Be + Sb system (two neutral atoms in free space), head-on approach along the lowest potential curve found, at the stated c.m. energy | scalar-relativistic PBE0 (remark: not checked against measurements) | distance of closest approach r_0 at E = 1000 eV 0.3717 Å | distance of closest approach r_0 at E = 3000 eV 0.2317 Å
H/Ge(100)-(2×1) at 1 ML coverage (one H on each dimerized Ge), band of the symmetric N-C stretch of CH3 bonded to N (mixed with the rock of CH3 bonded to N; one mode per cell) at the reacting site after the step Ge-H* + SiMe3(NMe2) → Ge-NMe2* + SiHMe3, lateral cell size 1.3 nm² | PBEsol (remark: not checked against measurements; the product may have lower forms; rough, from few k-points) | infrared intensity per cell, sum of the two in-plane polarizations 92 km/mol